Calculated properties

We ran transition-state theory on HSE06-D3(BJ)//r2SCAN+rVV10 on the reaction C2H4(g) → C2H4* (addition to dangling bonds; one C atom bonds to each site) at neighbouring atoms of two dimers in one row (bare Ge and bare Ge) on clean (001) surface of silicon with 2×1 periodicity (lateral cell area of 2.36 nm²) (remark: r2SCAN+rVV10 missed its lab check on barriers; a state with two lone dangling bonds may have a lower, spin-polarized form) and found that its log₁₀ of the first-order rate constant for reaction from the adsorbed state, in s⁻¹, at 800 °C is 11.0 and its log₁₀ of the first-order rate constant for reaction from the adsorbed state, in s⁻¹, at 1000 °C is 11.2.

We ran HSE06 on substitutional Zn adjacent to substitutional Sb in silicon (charge 0, spin 1/2, about Cs symmetry, nucleus: Si with 1 Zn at 2.32 Å and 3 Si at 2.33 to 2.34 Å, 4.01 Å from the atom with the most spin) (remark: probably depends on the cell's size; rough, as it's sensitive to the k-mesh; the isotropic part lacks core polarization) and found that its A$_{iso}$(²⁹Si) is 10.9 MHz and its b(²⁹Si) (A∥ = a + 2b) is -1.10 MHz.